C4 Fe1 Sc3(0 1 0) surface in Immm, No. 71, 8.6 Å film by DFT-PBEsol -> magnetic moment 0.0 Bohr magnetons per atom
Ag1 Cr1 Sr1 Te3 in P21/m, No. 11 by DFT-PBEsol -> average volume per atom 26 Å³ per atom
Al2 Ga6 N1 P7 in Pm, No. 6 by DFT-r2SCAN -> unit cell dimension a 9.238 Å, b 3.786 Å, cell length c 9.252 Å
Hg1 In4 Se1 Te2 in P2/m, No. 10, neutral indium vacancy (next to 1 Hg, 2 Se and 3 Te), 32-atom cell, from the pure elements by DFT-r2SCAN -> defect formation enthalpy ΔH_f 0.5 eV
In1 Mn1 in P4/mmm, No. 123 by DFT-PBEsol -> bulk modulus B 97 GPa
In2Po5 in C2/m, sheet, 2 layers by rVV10 -> effective mass of electrons 0.15 m_e
S3 Zr1, two-dimensional crystal by DFT-HSE06 -> EA 4.6 eV
Al1 As1 Ga2 Sb2 in P2, No. 3, tin atom occupying an antimony lattice site (site 3 of 3), 1 in 8 by DFT-PBEsol -> ΔE_sub 0.6 eV
ordered AlAs0.6Sb0.4(0 1 0) surface in Cm, No. 8, 6.2 Å film by DFT-PBEsol -> surface formation energy 0.7 J/m2
Au1 Cu1 In2 Sn4 in P3m1, No. 156, neutral indium antisite on the tin site (next to 3 Cu), 32-atom cell, from the pure elements by DFT-PBEsol -> defect formation enthalpy ΔH_f 0.0 eV
Au1 Zr1 in P4/mmm, No. 123 by SCAN+rVV10 -> computed band gap 0.0 eV
Pt1 S4 Se2 Sn2 in Cm, No. 8 by rev-vdW-DF2 -> effective mass of electrons 0.75 m_e
Ge2 Ni2 Np1(1 0 0) surface in I4/mmm, No. 139, 4.0 Å film by DFT-HSE06 (remark: not the ground state) -> near-Fermi-level density of states (DOS, window half-width ≈ 0.2 eV) 0.474 states/eV per atom, spin polarization near the Fermi level 5.27 %, maximum atom-resolved spin moment 3.652 μB
As3 Ga6 N2 P1 in P1, No. 1, oxygen atom occupying a nitrogen lattice site (site 2 of 2), 1 in 4 by DFT-r2SCAN -> ΔE_sub -2.0 eV
Fe2SiGe in P4/mmm by DFT-PBEsol (remark: doubtful) -> near-Fermi-level density of states (DOS, window half-width ≈ 0.4 eV) 0.528 states/eV per atom
LiZrMn2Se6 in P-3m1 by PBEsol+DMFT -> max. long-lived d moment (PM state) 3.480 μB, maximum equal-time d-shell moment 3.671 μB